Computed values

formula	theory	remark	result
amorphous 43.9Al2O3-56.1SiO2 (mol%)	r2SCAN+rVV10	a learned potential made the glass	constant-volume specific heat (harmonic approximation, 100 K) 0.245 kJ/(kg K); constant-volume specific heat (harmonic approximation, 150 K) 0.410 kJ/(kg K); constant-volume specific heat (harmonic approximation, 200 K) 0.553 kJ/(kg K); constant-volume specific heat (harmonic approximation, 250 K) 0.671 kJ/(kg K); constant-volume specific heat (harmonic approximation, 300 K) 0.767 kJ/(kg K); constant-volume specific heat (harmonic approximation, 400 K) 0.907 kJ/(kg K)
amorphous Co49Fe24Zr15Si12 alloy	r2SCAN meta-GGA	a learned potential made the glass	constant-volume specific heat (harmonic approximation, 500 K) 0.407 kJ/(kg K); constant-volume specific heat (harmonic approximation, 600 K) 0.411 kJ/(kg K)
a-Sb23Te39Se38	r2SCAN+rVV10	a learned potential made the glass	constant-volume specific heat (harmonic approximation, 100 K) 0.187 kJ/(kg K); constant-volume specific heat (harmonic approximation, 150 K) 0.209 kJ/(kg K); constant-volume specific heat (harmonic approximation, 200 K) 0.218 kJ/(kg K); constant-volume specific heat (harmonic approximation, 250 K) 0.223 kJ/(kg K); constant-volume specific heat (harmonic approximation, 300 K) 0.225 kJ/(kg K); constant-volume specific heat (harmonic approximation, 400 K) 0.228 kJ/(kg K)
a-Ge30P10Se60	r2SCAN+rVV10	a learned potential made the glass	constant-volume specific heat (harmonic approximation, 500 K) 0.336 kJ/(kg K); constant-volume specific heat (harmonic approximation, 600 K) 0.339 kJ/(kg K)